Simulation summary

Sr2Si5N8 (space group Pnma) by r2SCAN -> theoretical density 3.90 g/cm³, energy relative to competing phases -47 meV atom⁻¹, E_coh 5.74 eV per atom
Mg2ScSbO6 (space group R-3) by r2SCAN -> theoretical density 4.52 g/cm³, energy relative to competing phases 42 meV atom⁻¹, E_coh 5.41 eV per atom
MoReSi4 (molybdenum rhenium silicide) (space group P4/mmm) by r2SCAN -> theoretical density 8.29 g/cm³, E_coh 5.61 eV per atom, electronic density of states at the Fermi level N(E_F) 0.324 per eV per atom
Hf24Os30Ga11 (space group I4/m) by r2SCAN -> theoretical density 16.86 g/cm³, energy relative to competing phases 3 meV atom⁻¹, E_coh 7.21 eV per atom, electronic density of states at the Fermi level N(E_F) 0.07 per eV per atom
Th2SnS5 (thorium tin sulfide) (space group Pnma) by r2SCAN -> theoretical density 6.61 g/cm³, energy relative to competing phases 156 meV atom⁻¹, E_coh 5.44 eV per atom, electronic density of states at the Fermi level N(E_F) 0.11 per eV per atom
Cu3VO4 (copper(I) vanadate) (space group I-42m) by r2SCAN+U -> theoretical density 5.52 g/cm³, energy relative to competing phases 63 meV atom⁻¹
CaNiGe2 (calcium nickel germanide) (space group Cmcm) by r2SCAN -> theoretical density 5.56 g/cm³, energy relative to competing phases -12 meV atom⁻¹, E_coh 4.19 eV per atom, electronic density of states at the Fermi level N(E_F) 0.42 per eV per atom
FePtB (iron platinum boride) (space group Cmcm) by r2SCAN -> theoretical density 13.31 g/cm³, energy relative to competing phases 85 meV atom⁻¹, E_coh 5.70 eV per atom, electronic density of states at the Fermi level N(E_F) 0.47 per eV per atom